DFT results

the reaction Al(CH3CH(CH2)CH3)F* → Al(CH3CH(CH2)CH3)* + F* on Al/Rh-terminated RhAl(110) / rev-vdW-DF2 / d(Al–F) at the transition state for the bond being cleaved 2.60 Å / abs(ν_imag) at the TS, rigid slab 121 1/cm / q_Bader(ads) at the TS 0.16 e / ZPVE correction to the forward barrier height -0.01 eV
surface reaction AlF(ads) + H(ads) → Al(ads) + HF(ads) on Mo(110) / rev-vdW-DF2 / d(Al–F) at the transition state for the bond being cleaved 3.41 Å / d(F–H) at the transition state for the incipient bond 0.96 Å / abs(ν_imag) at the TS, rigid slab 80 1/cm / q_Bader(ads) at the TS 0.38 e / ZPVE correction to the forward barrier height 0.03 eV
Al(CH3)2ClF_ad → Al(CH3)2Cl_ad + F_ad on Al-terminated γ-TiAl (110) / rev-vdW-DF2 / d(Al–F) at the transition state for the bond being cleaved 2.48 Å / abs(ν_imag) at the TS, rigid slab 168 1/cm / q_Bader(ads) at the TS -1.14 e / ZPVE correction to the forward barrier height -0.04 eV
dissociation of adsorbed Al(CH3)F2 into adsorbed Al(CH3)F and F on the Al/Ni-terminated NiAl(110) surface / rev-vdW-DF2 / d(Al–F) at the transition state for the bond being cleaved 2.46 Å / abs(ν_imag) at the TS, rigid slab 79 1/cm / q_Bader(ads) at the TS -0.53 e / ZPVE correction to the forward barrier height -0.03 eV
the reaction Al(C2H5)2F* → Al(C2H5)2* + F* on Al/Co-terminated CoAl(110) / rev-vdW-DF2 (remark: further bonds break past the saddle) / d(Al–F) at the transition state for the bond being cleaved 2.81 Å / abs(ν_imag) at the TS, rigid slab 76 1/cm / q_Bader(ads) at the TS -0.19 e / ZPVE correction to the forward barrier height -0.04 eV
Al(CH3)F2(ads) → Al(CH3)F(ads) + F(ads) on the Rh(111) surface / rev-vdW-DF2 (remark: the saddle has no imaginary mode on a rigid slab) / d(Al–F) at the transition state for the bond being cleaved 2.87 Å / q_Bader(ads) at the TS 0.06 e / ZPVE correction to the forward barrier height -0.04 eV
Al(CH3)ClF_ads → Al(CH3)Cl_ads + F_ads on aluminum-terminated Al3Ta(110) / rev-vdW-DF2 / d(Al–F) at the transition state for the bond being cleaved 2.56 Å / abs(ν_imag) at the TS, rigid slab 98 1/cm / q_Bader(ads) at the TS -1.17 e / ZPVE correction to the forward barrier height -0.02 eV
splitting of surface-bound AlF into adsorbed aluminum and fluorine atoms on Ir(111) / rev-vdW-DF2 / d(Al–F) at the transition state for the bond being cleaved 3.56 Å / abs(ν_imag) at the TS, rigid slab 95 1/cm / q_Bader(ads) at the TS 0.67 e / ZPVE correction to the forward barrier height -0.02 eV
AlF2_ads → AlF_ads + F_ads on aluminum-terminated RuAl(100) / rev-vdW-DF2 / d(Al–F) at the transition state for the bond being cleaved 3.64 Å / abs(ν_imag) at the TS, rigid slab 46 1/cm / q_Bader(ads) at the TS -1.35 e / ZPVE correction to the forward barrier height -0.02 eV
the reaction Al(CH3)F2* → Al(CH3)F* + F* on Ru(0001) / rev-vdW-DF2 / d(Al–F) at the transition state for the bond being cleaved 2.86 Å / abs(ν_imag) at the TS, rigid slab 71 1/cm / q_Bader(ads) at the TS -0.10 e / ZPVE correction to the forward barrier height -0.04 eV
dissociation of adsorbed Al(CH3)3F into adsorbed Al(CH3)3 and F on the Al/Ir-terminated IrAl(110) surface / rev-vdW-DF2 / d(Al–F) at the transition state for the bond being cleaved 5.25 Å / abs(ν_imag) at the TS, rigid slab 79 1/cm / q_Bader(ads) at the TS 0.01 e / ZPVE correction to the forward barrier height -0.03 eV
the reaction AlF3* → AlF2* + F* on W(110) / rev-vdW-DF2 / d(Al–F) at the transition state for the bond being cleaved 3.28 Å / abs(ν_imag) at the TS, rigid slab 21 1/cm / q_Bader(ads) at the TS -0.52 e / ZPVE correction to the forward barrier height -0.02 eV
AlF* + H* → Al* + HF* on the Al-terminated Al3Ti(110) surface / rev-vdW-DF2 (remark: a lower path, on which other bonds change too, may exist) / d(Al–F) at the transition state for the bond being cleaved 1.97 Å / d(F–H) at the transition state for the incipient bond 1.17 Å / abs(ν_imag) at the TS, rigid slab 881 1/cm / q_Bader(ads) at the TS -0.25 e / ZPVE correction to the forward barrier height -0.10 eV